LiPaIr in P4/nmm / r2SCAN / V/N 19.3 Å^3/atom
HfAsH in P-6m2, #187 / r2SCAN / average Bader volume per Hf atom 12.4 Å³ / average Bader volume per As atom 22.3 Å³ / average Bader volume per H atom 5.7 Å³
Fe2Na3O6 in C2, #5 / HSE06 / largest sphere-integrated Fe moment magnitude 3.33 μ_B
Zn2CuF8 in C2/m, #12 / r2SCAN / total magnetic moment per atom 0.09 μ_B/atom
SnHfCrO6 in P-31c, #163 / r2SCAN+U / number of electrons in occupied 5p states per Sn atom 0.9 / VBM-referenced center of mass of the occupied Sn 5p partial DOS -4.73 eV / number of electrons in occupied 2p states per O atom 4.9 / VBM-referenced center of mass of the occupied O 2p partial DOS -2.94 eV
Fe7Si2O12 in C2/c, #15 / r2SCAN+U / effective hole mass along a direction tilted 23° from the normal to the b–c plane 2.2 m₀ / hole eff. mass (3° from [10−1]) 5.1 m₀ / hole effective mass along [010] 8.6 m₀
ScSe2 in P-1, #2 / r2SCAN+rVV10 / electric field gradient Vzz at Sc 1.39 ×10²¹ V/m² / (Vxx − Vyy)/Vzz at the Sc site 0.76 / magnitude of CQ(Sc) 7.38 MHz / highest-frequency Sc NQR line 1.48 MHz
Mn3ScB2 in P6/mmm, #191 / r2SCAN / unscreened free-electron (Drude) plasma energy 3.77 eV / lowest principal unscreened plasma frequency 2.78 eV / first (lowest) plasmon energy 19.37 eV / solar absorptance αs (opaque) 48 % / visible transmittance T_vis at a film thickness of 10 nm 25 % / hyperbolic spectral bandwidth Δ(ħω) 0.00 eV
CuPt9Nb2 in P4/mmm, #123 / r2SCAN / interband ε2 at 3 eV 27 / interband ε2 at 5 eV 7.3
PbCl2-type BaBrCl in Pnma, #62 / HSE06 / theoretical bandgap 5.97 eV
PbNa4 in I4/m, #87 / r2SCAN / theoretical bandgap 0.00 eV
KH2F4 in P-1, #2 / r2SCAN+rVV10 / convex hull distance ΔE_hull 50 meV/atom / atomization energy per atom 3.18 eV per atom / volumetric mass density 2.27 g/cm3
Ga4Zn2La in Cmmm, #65 / r2SCAN / color coordinate L* 87 / a* value 2 / CIELAB yellow-blue coordinate b* 2 / C* 3
GaPtCaBa in Amm2, #38 / r2SCAN / number of electrons in occupied 4p states per Ga atom 2.8 / centroid of the occupied Ga 4p PDOS (EF = 0) -2.12 eV
NaLuZn2F8 in I422 / HSE06 / theoretical bandgap 6.96 eV
Li4SmTb3Se8 in R-3m / r2SCAN / dNN(Li–Se) 2.83 Å / dNN(Tb–Se) 2.87 Å / dNN(Sm–Se) 2.90 Å
PaLi3Br2Cl6 in C2/m, #12 / r2SCAN+rVV10 / energy separation ΔE to the next valence band 0.00 eV
Sr6Ga2RuO12 in C2/m / r2SCAN / number of electrons in occupied 4s states per Ga atom 0.5 / VBM-referenced center of mass of the occupied Ga 4s partial DOS -5.91 eV / number of electrons in occupied 4p states per Ga atom 0.7 / VBM-referenced center of mass of the occupied Ga 4p partial DOS -3.56 eV / number of electrons in occupied 4d states per Ru atom 5.5 / VBM-referenced center of mass of the occupied Ru 4d partial DOS -4.68 eV
i-MAX Al3W4Sc2C3 / r2SCAN / V/N 14.1 Å^3/atom
Au6CuCr in P4/mmm, #123 / r2SCAN / reflectivity at 450 nm 53 % / reflectivity at 550 nm 57 % / reflectivity at 633 nm 70 % / reflectivity at 650 nm 72 %
Rh2SeSBr2 in Cm / r2SCAN+rVV10 / V/N 21.9 Å^3/atom
LBO (LiB3O5) in Pna2_1, #33 / r2SCAN / convex hull distance ΔE_hull 0.0 meV/atom / atomization energy per atom 6.40 eV per atom / volumetric mass density 2.48 g/cm3 [experiment: density 2.475 g/cm³ (orthorhombic, single crystal)]
In7Ga2 in P-31m / r2SCAN / color coordinate L* 93 / a* value -4 / CIELAB yellow-blue coordinate b* -1 / C* 5
In2ZnGeO6 in R3, #146 / r2SCAN / second-order elastic constant C15 -2.6 GPa
Ca2LaNi8Pt in R-3m / r2SCAN / number of electrons in occupied 5d states per Pt atom 9.3 / centroid of the occupied Pt 5d PDOS (EF = 0) -3.65 eV
Sn4AuIr3La2 in P-4m2, #115 / HSE06 / theoretical bandgap 0.00 eV
Sr2Pt4Sn3Ge in P-4m2 / r2SCAN / number of electrons in occupied 4s states per Ge atom 1.6 / centroid of the occupied Ge 4s PDOS (EF = 0) -8.65 eV / number of electrons in occupied 4p states per Ge atom 3.0 / centroid of the occupied Ge 4p PDOS (EF = 0) -3.26 eV
USr2Na2Se6 in C2/m, #12 / r2SCAN+rVV10 shifted to the HSE06 gap / theoretical absorption edge offset above Eg 0.39 eV / direct absorption edge (α = 10 μm⁻¹) 2.41 eV / α_dir(589 nm) 0.35 per μm / maximum theoretical PV efficiency for a 0.5-micrometer-thick absorber (direct absorption only) 16.7 %
Au2Ni2La3 in C2/m, #12 / r2SCAN / shortest Ni–Ni bond length 2.37 Å / dNN(Ni–Au) 2.71 Å / dNN(La–Ni) 2.90 Å
CrV6Ge in Amm2, #38 / r2SCAN / number of electrons in occupied 3d states per V atom 4.0 / centroid of the occupied V 3d PDOS (EF = 0) -1.44 eV / number of electrons in occupied 3d states per Cr atom 5.2 / centroid of the occupied Cr 3d PDOS (EF = 0) -1.53 eV / number of electrons in occupied 4s states per Ge atom 1.3 / centroid of the occupied Ge 4s PDOS (EF = 0) -9.72 eV
Bi2AuAgSr2 in P3m1, #156 / r2SCAN+rVV10 / E_f -0.77 eV per atom
Ru3TiP2 in Pmc2_1, #26 / r2SCAN / E_f -0.83 eV per atom